DFT results

| Formula | Space group | System | Functional | Remark | E_f [eV] |
|---|---|---|---|---|---|
| K₇TaAs₄ | Pmn2₁ | neutral As vacancy (V_As) (6-fold site), 24-site supercell, all Δμ = 0 relative to the elemental phases | revTPSS | doubtful: it includes the strain energy of another functional's geometry | 3.33 |